Calculated properties

[PBEsol] Mo2NbSiN2 in P4mm: volume = 12.0 Å³/atom
[r2SCAN] Al4Sc2InN7 in R3m, -1% biaxial strain in the (0001) plane: mean electron mass = 0.45 m_e
[PBEsol+SOC] SnCu8Ge in P422, +1% uniaxial strain along [110]: density of states within about 0.2 eV of the Fermi level = 0.271 states/eV per atom, energy relative to the unstrained cell = 0.489 meV/atom, uniaxial stress, positive in tension = 1.148 GPa
[r2SCAN] GaIn2Zn2Ge in P1, -0.8% biaxial strain in the (001) plane: volume = 19.7 Å³/atom